DFT results

| Formula | Case | Functional | Remark | C_Q(⁷¹Ga) [MHz] |
|---|---|---|---|---|
| a-InGaZnO4 at a low density of 5.53 g/cm³ | Ga atom (bonded to 4 O at 1.79 to 1.85 Å), defect-free, quenched sample 1 | HSE06 on r2SCAN geometries | such values missed their lab check; a learned potential made the glass | -11.0 |